We ran PET-OMat-S+D3(BJ) (machine-learned potential) on In2AlGaS6 (space group R3) and found that its bulk elastic modulus is 81 GPa.
When AlIn3As2Sb2 (space group Fmm2) is calculated with PET-OMAD-S+D3(BJ) (machine-learned potential), the bulk elastic modulus is 54 GPa.